Simulation summary

F_O in amorphous In-Ga-Zn-O (In:Ga:Zn = 2:1:3), threefold O site in the pristine host, with Ga at 1.78 Å and Zn at 1.88 and 1.97 Å
functional: DD-PBE0
remark: a learned potential made the glass; not checked against measurements; one site in one model
E_c − ε(-/+): -0.35 eV

methylated a-SiO2 (SiOCH model) with 2.8 Si-CH3 and 1.4 OH per nm², reaction [C4H9O3P]H* + MoCl5 → [C4H9O3P]MoCl4* + HCl at a full inhibitor layer of butylphosphonic acid (bound by BuPO3H2 + OH* → PC4H10O3* + H2O; 0.7 per nm²), lateral cell area 1.45 nm², under 10 Pa of gas
functional: transition-state theory on HSE06-D3(BJ)//r2SCAN+rVV10
remark: not checked against measurements; a chelated product may be lower; one patch of a glass that a learned potential made; the slab may have a lower form; with estimated vibrations
base-10 logarithm of the reverse rate coefficient in s⁻¹ at 400 °C: 11.0
Arrhenius activation energy for desorption of the gaseous product at 400 °C: 0.47 eV
decadic logarithm of the rate constant for release of the gaseous product from the surface in s⁻¹ at 400 °C: 10.2

the reaction CCCC* → 2 C2* on Rh(111)
functional: RPBE//rev-vdW-DF2
activation energy from the adsorbed reactant: 1.52 eV

a free-standing (101) film of 8 cation layers cut from polar orthorhombic (Pca21) HfO2, polar axis c, with 1 × (O replaced by 2 Cl) on each face per 36 Å² cell, faces named by its polarization as cut
functional: one-shot HSE06 on r2SCAN+rVV10 orbitals and geometries
remark: not checked against measurements; the film left that phase as it relaxed, and what it became depends on the search; the k-mesh can miss a band edge
ionisation energy of the positively polarised face: 9.02 eV
IP (P⁻ surface): 9.02 eV
electron affinity (EA) on the face with positive polarisation charge: 3.48 eV
χ (P⁻ surface): 3.48 eV
computed bandgap energy (counting any surface states): 5.54 eV

amorphous InGaZnO4, Zn atom (bonded to 5 O; 3.42 Å from the defect) at interstitial H (charge -1; as H on metal; nearest metals In at 1.9 Å, In at 2.0 Å, Zn at 3.3 Å, Zn at 3.3 Å and Ga at 3.3 Å)
functional: r2SCAN
remark: not checked against measurements; a learned potential made the glass; usually not the lowest form at this charge; without the cell's charged background, about 0.2 eV higher per unit of positive charge; with the core hole its sign may differ
initial-state Zn 1s binding energy relative to the average for zinc in the defect-free film: -0.08 eV
Zn 1s BE shift (initial state only, same atom, defective minus pristine): -0.05 eV

TiSi2(111) surface reaction SiH3Cl* → SiH2Cl* + H* (C54 structure, Si-terminated slab, 10.3 at./nm² of preadsorbed Cl), in-plane cell area 1.36 nm²
functional: harmonic transition-state theory on r2SCAN+rVV10//rev-vdW-DF2
remark: the same calculation in rev-vdW-DF2 missed its lab check on clean surfaces' barriers; the surface itself rearranges; the layer rearranges into a lower form than its reference; an adsorbed state may be short-lived; the layer has a lower arrangement that the search missed; counts from the reactant's rearranged layer; the top may be too high, as its layer is in a higher form than the reactant's; may include a further rebuilding of the surface
log₁₀(k_−1/s⁻¹), reverse step, per site with θ = 1 for each reacting adsorbate, T = 300 °C: -2.4

amorphous Si3N4 surface with 4.3 NH2 nm⁻² and 4.3 NH nm⁻², tricarbonyl(2,3-dimethylbutadiene)ruthenium adsorbed on a full inhibitor layer of acetylacetone (enol) (bound by Hacac + NH2* → C5H7O2* + NH3; 3.4 per nm²), lateral cell area 1.16 nm², under 10 Pa of gas
functional: transition-state theory on rev-vdW-DF2//r2SCAN+rVV10
remark: not checked against measurements; one patch of a glass that a learned potential made; the slab has a lower form; with estimated vibrations
log10 of the equilibrium fractional coverage by the intact molecule at 250 °C, ignoring reactions: -10.3

unsupported (001) nanosheet comprising 6 cationic layers of orthorhombic Pca21-Hf0.5Zr0.5O2, polarization along c, Hf and Zr on alternating planes, (1×2) surface cell of 53 Å² with 3 extra F⁻ on the positive side and 3 F on O sites on the negative side
functional: PBEsol on r2SCAN+rVV10 geometries
remark: not checked against measurements; includes the effect of the field from its faces' net charge; it may have no barrier to the lower form; rough, as the bare film leaves this phase; only metastable
reaction energy ΔE_r of the bare film with HF, releasing H2O, per pair of charges placed on the faces (negative if exothermic): -2.362 eV

5-layer stack of BN in Ab Bc Ab Bc Ca stacking, sites labeled bottom to top, uppercase for anions and lowercase for cations
functional: HSE06 on r2SCAN+rVV10 geometries
remark: not checked against measurements
conduction band edge at M with respect to the vacuum level above the slab: -0.838 eV
share of the CBM partial charge density in layer 1 from the bottom: 0.00 %
share of the CBM partial charge density in layer 2 from the bottom: 9 %
share of the CBM partial charge density in layer 3 from the bottom: 22 %
share of the CBM partial charge density in layer 4 from the bottom: 37 %
share of the CBM partial charge density in layer 5 from the bottom: 31 %

zinc-blende GaP in F-43m, Hf on Ga's site, charge +1, no free-carrier scattering, 1e20 defects/cm³
functional: HSE06 (partly with r2SCAN force constants) + T-matrix and Boltzmann transport
remark: the same calculation in r2SCAN missed its lab check on dopants that give free carriers; from a small supercell, whose images affect the defect strongly
LTC at 300 K with the defect modelled solely by its mass difference ΔM: 39.8 W/(m K)

amorphous indium gallium oxide with an atomic In:Ga ratio of 3:1, O atom (neighbours Ga at 1.84 Å (which has 4 O), Ga at 1.87 Å (5 O), In at 2.22 Å (6 O)), melt-quench model no. 4, without defects, 1 eV smearing, energy calibration from the experimental ZnO peak position
functional: LAK with a full core hole on r2SCAN geometries
remark: such values missed their lab check; a learned potential made the glass
leading-edge position of the O K-edge XAS at σ_abs = 0.25 Mb: 532.08 eV
normalized first moment of the O K-edge XAS spectrum over 528–548 eV: 538.65 eV
1st peak energy in O K-XANES (of 3 peaks): 534.1 eV
O K-edge XAS peak position (peak 2 of 3): 536.8 eV
O K-edge photoabsorption peak location (no. 3 of 3): 540.9 eV

HF2⁻-induced splitting of Si(OH)3-OSiF3 (SiO2 model cluster) at its Si–O bond under aqueous conditions, plus 3 explicit H2O, etchant conc. 1 M, proceeding associatively
functional: ωB97M-V/SMD//B3LYP-D4
remark: this method missed its lab check
complexation free energy at 25 °C (reactant complex minus separated reactants): 2.8 kJ mol⁻¹
Gibbs free energy of the first transition state (Si-F bond formation) relative to the separated reactants at 25 °C: 26.8 kJ mol⁻¹
Gibbs energy of the addition intermediate at 25 °C measured from the isolated reactants: 2.5 kJ mol⁻¹
ΔG(TS2, Si–O cleavage + H transfer) vs. separated reactants at 25 °C: 27.5 kJ mol⁻¹
G(product complex) − G(separated reactants) at 25 °C: 4.9 kJ mol⁻¹

the reaction Mo(N(CH3)2)* → Mo(CH3NCH2)* + H* on Si-terminated Mo5Si3(110)
functional: rev-vdW-DF2
remark: the barrier may be too low, as DFT didn't follow the whole path
length of the breaking C-H bond in the transition state: 1.66 Å
TS imaginary mode frequency with a frozen slab (absolute value): 856 cm-1
net charge on the adsorbate at the saddle point (Bader partitioning): 0.18 e
zero-point vibrational energy correction to the forward reaction barrier: -0.17 eV

CF3⁻ formation from gaseous GeH3(CF3) by electron-induced ion-pair dissociation, leaving GeH3⁺
functional: B2GP-PLYP-D3(BJ)//ωB97X-D3(BJ)
remark: not checked against measurements
minimum energy thermochemically required for the reaction at 0 K: 9.48 eV

Si(001)-(2×1) slab with the remaining surface sites passivated by hydrogen, band of the Ge-Cl stretch of Cl bonded to Ge (one mode per cell) at the reacting site after the step SiH3Cl(g) → SiH3* + Cl* (at the two atoms of one dimer (bare Ge and bare Ge)), in-plane cell area of 2.4 nm²
functional: PBEsol
remark: the product may have lower forms
mean length of the bonds involved in the stretch: 2.196 Å

step in which adsorbed CH2C(O)CHCCHC and adsorbed O react to give adsorbed CHC(O)CHCCHC and adsorbed OH on Ru(0001)
functional: optB88-vdW//rev-vdW-DF2
remark: the same calculation in rev-vdW-DF2 missed its lab check
energy barrier measured from the isolated adsorbed reactants: 2.06 eV

a-InGaZnO (In:Ga:Zn = 4:2:3), Zn atom (bonded to 4 O; 3.43 Å from the defect) at interstitial H (charge -1; as H on metal; nearest metals In at 1.9 Å, Ga at 2.0 Å, Ga at 2.1 Å, Ga at 2.8 Å and Zn at 3.4 Å)
functional: HSE06 on r2SCAN geometries
remark: such values missed their lab check; a learned potential made the glass; usually not the lowest form at this charge
⁶⁷Zn NMR quadrupolar coupling parameter C_Q: -20.8 MHz

tetragonal MgF2, substitutional Ru on the Mg site
functional: DD-RSH-CAM
remark: this charge state isn't settled
shortest Ru–F bond length, q = 0: 2.06 Å
off-center distance of the Ru dopant, charge state 0: 0.01 Å
shortest Ru–F bond length, q = -1: 2.24 Å
off-center distance of the Ru dopant, charge state -1: 0.00 Å
shortest Ru–F bond length, q = -3: 2.26 Å
off-center distance of the Ru dopant, charge state -3: 1.54 Å

bilayer SnS2 (antiparallel, AbC AcB stacking), under a normal load of 1 GPa, stacking sequence read from the bottom, uppercase = anion
functional: rev-vdW-DF2
remark: not checked against measurements
electrostatic potential of the top vacuum region relative to the bottom one: 30.0 mV
rigid-layer shear mode frequency: 25.1 cm-1
LB mode frequency (rigid-layer approximation): 40.2 cm-1
⟨φ⟩_top − ⟨φ⟩_bottom (layer averages of the electrostatic potential at the atoms): 30.2 mV

wurtzite GaN, Ag interstitial defect, M_tot = 1 μ_B at q = +2, M_tot = 0 μ_B at q = +1
functional: DD-r2SCAN
mass-weighted displacement ΔQ between charge states +2 and +1: 2.09 amu^½ Å
largest shift in atomic position between the relaxed +2 and +1 charge states: 0.13 Å

dissociation of adsorbed AlHCl into adsorbed AlCl and H on Ir(111)
functional: optB88-vdW//rev-vdW-DF2
remark: this method puts whole depositions too far uphill; a bond is so stretched that an adsorbate may be little more than its pieces
energy of reaction with all species adsorbed separately: 0.07 eV

Au in Fm-3m, V substituting for Au at an intrinsic stacking fault (ISF) on (111)
functional: r2SCAN
remark: not checked against measurements; an electronic state is unsure
segregation energy at the site closest to the fault plane (negative = bound): 0.076 eV
segregation energy at the lowest-energy site near the fault (negative = bound): 0.003 eV

Wulff shape of monoclinic (P21/c) ZrO2, with water at a chemical potential of -1.0 eV from a free molecule's energy at 0 K, built from the faces (-101), (-111), (001), (010), (011), (100), (101), (110), (111)
functional: r2SCAN+rVV10
remark: not checked against measurements
area share of the (-111) faces: 19 %
area share of the (111) faces: 14 %
area share of the (001) faces: 8 %
area share of the (100) faces: 8 %
area share of the (010) faces: 7 %
area share of the (-101) faces: 6 %

4H-SiC in P63mc, pair made of a H interstitial defect and substitutional As on the Si site, 4H polytype, charge 0, on the Si site with 4 C at 1.88 to 1.89 Å, atom: C with 3 Si at 1.88 to 1.91 Å and 1 As at 1.93 Å, 1.9 Å from the defect
functional: r2SCAN ΔSCF
remark: such values missed their lab check
C 1s BE shift referenced to the same crystallographic site in the pristine host: 0.51 eV
C 1s core-level shift with respect to the site-averaged pristine bulk value: 0.49 eV
initial-state C 1s binding-energy shift with respect to the corresponding site in the pristine crystal: 0.68 eV
final-state contribution to the C 1s core-level shift relative to the same site in the perfect crystal: -0.17 eV